Computed values

Y-doped wurtzite AlN with Y on 16.7% of cation sites, (0001)-oriented film at +1% biaxial strain, single Al$_{40}$Y$_8$N$_{48}$ special quasirandom structure by DFT (r2SCAN) (remark: the same calculation in r2SCAN+rVV10 missed its lab check) -> high-frequency dielectric constant perpendicular to the c axis 4.71, ε$_∞$,∥ 4.84
AlN (wurtzite), Mg content 25% and Ta content 12.5% of cation sites, (0001)-oriented film at +3% biaxial strain, single Al$_{30}$Mg$_{12}$Ta$_6$N$_{48}$ special quasirandom structure by DFT (r2SCAN) (remark: the same calculation in r2SCAN+rVV10 missed its lab check) -> high-frequency dielectric constant perpendicular to the c axis 4.79, ε$_∞$,∥ 5.17
wurtzite AlN with Mg on 16.7% of the cation sites and Ti on 16.7% of the cation sites, (0001) film at +2% biaxial strain, one quasi-random Al32Mg8Ti8N48 cell by DFT (r2SCAN) (remark: the same calculation in r2SCAN+rVV10 missed its lab check) -> high-frequency dielectric constant perpendicular to the c axis 4.99, ε$_∞$,∥ 5.31
wurtzite polymorph of ZnO missing 6.25% of its lattice oxygen with the resulting vacancies uncompensated, relaxed lattice, Zn$_{48}$O$_{45}$ simulation cell by hybrid DFT (HSE06) (remark: the same calculation in r2SCAN+rVV10 missed its lab check) -> high-frequency dielectric constant perpendicular to the c axis 4.10, ε$_∞$,∥ 4.17
wurtzite Al0.75Sc0.25N with Zr on 6.25% of the cation sites and compensating vacancies on 2.08% of the cation sites, (0001) film at 0% biaxial strain, one quasi-random Al32Sc12Zr3N48 cell by r2SCAN+rVV10 (remark: this method missed its lab check) -> high-frequency dielectric constant perpendicular to the c axis 5.04, ε$_∞$,∥ 5.32
AlN (wurtzite), Be content 4.17% and Hf content 4.17% of cation sites, fully relaxed Al$_{44}$Be$_2$Hf$_2$N$_{48}$ supercell, one special quasi-random structure by DFT-LDA (remark: the same calculation in r2SCAN+rVV10 missed its lab check) -> high-frequency dielectric constant perpendicular to the c axis 4.63, ε$_∞$,∥ 4.88
GaN (wurtzite), Ca content 4.17% and Hf content 4.17% of cation sites, fully relaxed Ga$_{44}$Ca$_2$Hf$_2$N$_{48}$ supercell, one special quasi-random structure by r2SCAN+rVV10 (remark: this method missed its lab check) -> high-frequency dielectric constant perpendicular to the c axis 5.50, ε$_∞$,∥ 5.68
AlN (wurtzite), Ca content 8.33% and Si content 8.33% of cation sites, (0001)-oriented film at 0% biaxial strain, single Al$_{40}$Ca$_4$Si$_4$N$_{48}$ special quasirandom structure by r2SCAN+rVV10 (remark: this method missed its lab check) -> high-frequency dielectric constant perpendicular to the c axis 4.35, ε$_∞$,∥ 4.52
wurtzite Al$_{0.75}$Sc$_{0.25}$N with Hf on 4.17% of the cation sites and C on 4.17% of the anion sites, fully relaxed Al$_{34}$Sc$_{12}$Hf$_2$C$_2$N$_{46}$ supercell, one special quasi-random structure by hybrid DFT (HSE06) (remark: the same calculation in r2SCAN+rVV10 missed its lab check) -> high-frequency dielectric constant perpendicular to the c axis 4.79, ε$_∞$,∥ 5.10
wurtzite AlN doped with 8.33% B on the cation sites, with the dopants aligned in continuous columns along the c axis, relaxed lattice, Al$_{44}$B$_4$N$_{48}$ simulation cell by DFT (r2SCAN) (remark: the same calculation in r2SCAN+rVV10 missed its lab check) -> high-frequency dielectric constant perpendicular to the c axis 4.25, ε$_∞$,∥ 4.43
oxygen-doped wurtzite Al$_{0.75}$Sc$_{0.25}$N (6.25% of the anion sites) with 2.08% compensating cation vacancies, fully relaxed Al$_{35}$Sc$_{12}$N$_{45}$O$_3$ supercell, one special quasi-random structure by hybrid DFT (HSE06) (remark: the same calculation in r2SCAN+rVV10 missed its lab check) -> high-frequency dielectric constant perpendicular to the c axis 4.47, ε$_∞$,∥ 4.61
AlN (wurtzite), Zn content 12.5% and Ge content 12.5% of cation sites, fully relaxed Al$_{36}$Zn$_6$Ge$_6$N$_{48}$ supercell, one special quasi-random structure by hybrid DFT (HSE06) (remark: the same calculation in r2SCAN+rVV10 missed its lab check) -> high-frequency dielectric constant perpendicular to the c axis 4.43, ε$_∞$,∥ 4.61
GaN (wurtzite), Zn content 8.33% and Hf content 8.33% of cation sites, (0001)-oriented film at -2% biaxial strain, single Ga$_{40}$Zn$_4$Hf$_4$N$_{48}$ special quasirandom structure by DFT (r2SCAN) (remark: the same calculation in r2SCAN+rVV10 missed its lab check) -> high-frequency dielectric constant perpendicular to the c axis 5.53, ε$_∞$,∥ 5.88
Sn-doped wurtzite ZnO with Sn on 4.17% of cation sites and charge-compensating vacancies on 4.17% of cation sites, fully relaxed Zn$_{44}$Sn$_2$O$_{48}$ supercell, one special quasi-random structure by hybrid DFT (HSE06) (remark: the same calculation in r2SCAN+rVV10 missed its lab check) -> high-frequency dielectric constant perpendicular to the c axis 3.70, ε$_∞$,∥ 3.76
Lu-doped wurtzite GaN with Lu on 33.3% of cation sites, (0001)-oriented film at 0% biaxial strain, single Ga$_{32}$Lu$_{16}$N$_{48}$ special quasirandom structure by DFT (PBEsol) (remark: the same calculation in r2SCAN+rVV10 missed its lab check) -> high-frequency dielectric constant perpendicular to the c axis 6.33, ε$_∞$,∥ 6.52
AlN in the wurtzite structure with 12.5% Mg and 12.5% Hf cation substitution and sequential dopant filling of adjacent basal planes, relaxed lattice, Al$_{36}$Mg$_6$Hf$_6$N$_{48}$ simulation cell by DFT (r2SCAN) (remark: the same calculation in r2SCAN+rVV10 missed its lab check) -> high-frequency dielectric constant perpendicular to the c axis 4.69, ε$_∞$,∥ 4.75